DFT results

We ran r2SCAN+U on LiFeO2 (P4/mmm) and found that its magnetic moment is 0.00 μB/atom.
We ran r²SCAN on CsNi3O6 (R-3) and found that its density is 4.63 g/cm3 and its cohesive energy per atom is 4.35 eV/atom.
When LiMnBO3 (P-6) is calculated with GGA-PBE, the magnetic moment is 0.00 μB/atom.
When FeVO$_{4}$ (C222$_{1}$) is calculated with r2SCAN+U, the density is 2.27 g/cm3 and the decomposition energy (negative if stable) is 56 meV atom⁻¹. When FeVO4 (P-1) is measured, the density is 3650 kg/m³.
We ran r2SCAN+rVV10 on CsNbB$_{2}$O$_{6}$ (Pmn2$_{1}$) and found that its density is 3.94 g/cm3, its decomposition energy (negative if stable) is -12 meV atom⁻¹ and its cohesive energy per atom is 6.47 eV/atom.
When Al$_{2}$Se$_{3}$ (Cmc2$_{1}$) is calculated with HSEsol, the computed energy band gap is 2.91 eV. Experiment gives Al2Se3 (defect wurtzite, P63mc) a band gap of 3.1 eV (300 K).
We ran HSE on K$_{2}$InCl$_{4}$F (P4/mmm) and found that its computed lowest direct bandgap is 4.91 eV.
When TiVF6 (Fm-3m) is calculated with GGA-PBE, the heat of formation is -3.15 eV/atom.
We ran r²SCAN on CaCdBi$_{2}$ (I4/mmm) and found that its shear modulus of elasticity is 21 GPa and its E is 52 GPa.
When LaNiIr$_{3}$Be$_{4}$ (P4/mmm) is calculated with r²SCAN, the density is 11.31 g/cm3, the cohesive energy per atom is 5.58 eV/atom and the density of states at the Fermi energy is 0.24 per eV per atom.
We ran GGA-PBE on Ti2Nb3 (C2/m) and found that its magnetic moment is 0.00 μB/atom.
When RbRh(SO$_{4}$)$_{2}$ (C2/m) is calculated with r2SCAN+rVV10, the shear modulus of elasticity is 26 GPa and the E is 66 GPa.